Calculated properties

formula & symmetry & theory & result \\
\hline
RbMoO2F3 & Imma & r²SCAN & average partial charge on rubidium by Bader partitioning 0.94 e; average partial charge on molybdenum by Bader partitioning 2.91 e; average partial charge on oxygen by Bader partitioning -0.85 e; average partial charge on fluorine by Bader partitioning -0.71 e \\
orthorhombic AuLaTeS & Pbcm & r2SCAN+rVV10 & average partial charge on lanthanum by Bader partitioning 1.85 e; average partial charge on gold by Bader partitioning -0.32 e; average partial charge on tellurium by Bader partitioning -0.38 e; average partial charge on sulfur by Bader partitioning -1.15 e \\
tetragonal RhNiFe2 & I4/mmm & r²SCAN & average partial charge on iron by Bader partitioning 0.52 e; average partial charge on nickel by Bader partitioning -0.23 e; average partial charge on rhodium by Bader partitioning -0.81 e \\
triclinic Rb2In2B2P4O18H2 & P-1 & r²SCAN & average partial charge on rubidium by Bader partitioning 0.90 e; average partial charge on indium by Bader partitioning 2.14 e; average partial charge on hydrogen by Bader partitioning 0.62 e; average partial charge on boron by Bader partitioning 2.46 e; average partial charge on phosphorus by Bader partitioning 3.89 e; average partial charge on oxygen by Bader partitioning -1.54 e \\
tetragonal Ga5ZnSc & P4/mmm & r²SCAN & average partial charge on scandium by Bader partitioning 1.44 e; average partial charge on zinc by Bader partitioning -0.05 e; average partial charge on gallium by Bader partitioning -0.28 e \\
BiMgGa2O6 & C2/c & r²SCAN & average partial charge on bismuth by Bader partitioning 2.18 e; average partial charge on magnesium by Bader partitioning 1.77 e; average partial charge on gallium by Bader partitioning 1.93 e; average partial charge on oxygen by Bader partitioning -1.30 e \\
orthorhombic SrRa2F6 & Immm & r²SCAN & average partial charge on radium by Bader partitioning 1.75 e; average partial charge on strontium by Bader partitioning 1.73 e; average partial charge on fluorine by Bader partitioning -0.87 e \\
tetragonal CoMgP & P4/nmm & r²SCAN & average partial charge on magnesium by Bader partitioning 1.63 e; average partial charge on cobalt by Bader partitioning -0.13 e; average partial charge on phosphorus by Bader partitioning -1.50 e \\
rhombohedral ErRbS2 & R-3m & r2SCAN+rVV10 & average partial charge on rubidium by Bader partitioning 0.80 e; average partial charge on erbium by Bader partitioning 1.98 e; average partial charge on sulfur by Bader partitioning -1.39 e \\
LiMn2ZrSe6 & P-3m1 & r2SCAN+rVV10 & average partial charge on lithium by Bader partitioning 0.89 e; average partial charge on manganese by Bader partitioning 1.18 e; average partial charge on zirconium by Bader partitioning 1.99 e; average partial charge on selenium by Bader partitioning -0.87 e \\
Rb2AcPuO6 & Fm-3m & r2SCAN+U & average partial charge on rubidium by Bader partitioning 0.86 e; average partial charge on actinium by Bader partitioning 2.31 e; average partial charge on plutonium by Bader partitioning 2.76 e; average partial charge on oxygen by Bader partitioning -1.13 e \\
monoclinic In5Cl4F3 & C2/m & r2SCAN+rVV10 & average partial charge on indium by Bader partitioning 1.05 e; average partial charge on chlorine by Bader partitioning -0.71 e; average partial charge on fluorine by Bader partitioning -0.81 e \\
triclinic Co2La4Ca & P-1 & r²SCAN & average partial charge on calcium by Bader partitioning 0.57 e; average partial charge on lanthanum by Bader partitioning 0.50 e; average partial charge on cobalt by Bader partitioning -1.28 e \\
Cu2Au5 & C2/c & r²SCAN & average partial charge on copper by Bader partitioning 0.41 e; average partial charge on gold by Bader partitioning -0.16 e \\
CaPd2Sn & R-3m & r²SCAN & average partial charge on calcium by Bader partitioning 1.42 e; average partial charge on palladium by Bader partitioning -0.80 e; average partial charge on tin by Bader partitioning 0.18 e \\
triclinic RhPd3Bi2O8 & P-1 & r²SCAN & average partial charge on bismuth by Bader partitioning 1.93 e; average partial charge on palladium by Bader partitioning 0.95 e; average partial charge on rhodium by Bader partitioning 1.42 e; average partial charge on oxygen by Bader partitioning -1.02 e \\
Tl2Ca3O6 & Pbam & r²SCAN & average partial charge on thallium by Bader partitioning 1.47 e; average partial charge on calcium by Bader partitioning 1.58 e; average partial charge on oxygen by Bader partitioning -1.28 e \\
cubic RuFe2Ta & F-43m & r²SCAN & average partial charge on tantalum by Bader partitioning 1.14 e; average partial charge on iron by Bader partitioning -0.01 e; average partial charge on ruthenium by Bader partitioning -1.13 e \\
monoclinic SnNiBi2O6 & P21/c & r2SCAN+U & average partial charge on bismuth by Bader partitioning 1.95 e; average partial charge on nickel by Bader partitioning 1.35 e; average partial charge on tin by Bader partitioning 2.52 e; average partial charge on oxygen by Bader partitioning -1.30 e \\
cubic Co7Sc4Si6 & Im-3m & r²SCAN & average partial charge on scandium by Bader partitioning 1.59 e; average partial charge on cobalt by Bader partitioning -0.61 e; average partial charge on silicon by Bader partitioning -0.35 e \\
tetragonal RbLaSiC4N8 & I-4 & r²SCAN & average partial charge on rubidium by Bader partitioning 0.91 e; average partial charge on lanthanum by Bader partitioning 2.25 e; average partial charge on silicon by Bader partitioning 3.22 e; average partial charge on carbon by Bader partitioning 1.78 e; average partial charge on nitrogen by Bader partitioning -1.69 e \\
orthorhombic InTa7 & Cmmm & r²SCAN & average partial charge on tantalum by Bader partitioning 0.09 e; average partial charge on indium by Bader partitioning -0.62 e \\
Mg2CdSeS2 & Cmc21 & r2SCAN+rVV10 & average partial charge on magnesium by Bader partitioning 1.67 e; average partial charge on cadmium by Bader partitioning 0.88 e; average partial charge on selenium by Bader partitioning -1.24 e; average partial charge on sulfur by Bader partitioning -1.49 e \\
tetragonal AlGaAg2La & P4/nmm & r²SCAN & average partial charge on lanthanum by Bader partitioning 1.55 e; average partial charge on silver by Bader partitioning -1.22 e; average partial charge on gallium by Bader partitioning -0.08 e; average partial charge on aluminum by Bader partitioning 0.97 e \\